First-principles data

* amorphous multicomponent oxide with In, Ga and Zn cations in a mole ratio of 2:1:2, O atom (bonded to 1 In, 1 Ga and 1 Zn; 3.13 Å from the defect) at an O vacancy (charge 0; the missing O was bonded to 1 In, 1 Ga and 2 Zn; nearest metals Zn at 1.6 Å, Ga at 1.8 Å, Zn at 1.8 Å, In at 2.9 Å and Zn at 3.4 Å): r2SCAN (remark: such values missed their lab check; a learned potential made the glass) quadrupole coupling C_Q of ¹⁷O 4.41 MHz, field-gradient asymmetry η 0.41
* the gas-phase reaction AlCpCl2 → AlCl2 + Cp: a collision-limit estimate on ωB97M-V//PBE0-D3(BJ) (remark: not checked against measurements) log10 of an upper bound on the high-pressure rate constant in s⁻¹ (200 °C) -18.7, log10 of an upper bound on the high-pressure rate constant in s⁻¹ (300 °C) -12.1, log10 of an upper bound on the high-pressure rate constant in s⁻¹ (400 °C) -7.4